DFT results

(101)-oriented Au2Pd5O8 surface (space group P41212, tetragonal) / PBEsol / surface energy 1.11 J/m²
LiMg4InSi (space group P4/mmm), (101) surface / r2SCAN / surface energy 0.60 J/m²
(113)-oriented In2SbAs surface (space group P-4m2, tetragonal) / r²SCAN+rVV10 / surface energy 0.68 J/m²
Y2ScC2 (space group P-3m1), (0001) surface / r²SCAN+D4 / surface energy 0.68 J/m²
Hf3TaNi2 (space group Fd-3m), (100) surface, no spin / r2SCAN / surface energy 2.32 J/m²
(102)-oriented Zn3HgSb8 surface (space group P21, monoclinic) / r²SCAN+rVV10 / surface energy 0.49 J/m²
(010)-oriented SbClF6 surface (space group C2/m, monoclinic) / r²SCAN+rVV10 / surface energy 0.12 J/m²
(40-41)-oriented Ta3HfN4 surface (space group P-6m2, hexagonal) / r2SCAN / surface energy 2.67 J/m²